Simulation summary

Crystal; Theory; Single-crystal elastic constant C44 [GPa]; Hill-averaged Poisson ratio; Vickers hardness (empirical model) [GPa]; Polycrystalline longitudinal sound velocity [km s⁻¹]; Polycrystalline transverse sound velocity [km s⁻¹]; Elastic Debye temperature θ_D [K]; lab value
wurtzite gallium(III) arsenide; PET-MAD-S 1.6+D3(BJ) (machine-learned potential); 33.37; 0.244; 6.167; 4.751; 2.764; 323.6; "GaAs (F-43m): Poisson's ratio 0.24, longitudinal speed of sound 5150 m/s, transverse speed of sound 3.35 km/s (single crystal, 300 K, piezoelectrically active shear mode); GaAs (phase not stated): Knoop hardness 750 kgf/mm² (single crystal, 25 g indentation load); GaAs (zincblende, F-43m): Debye temperature 344 K (300 K)"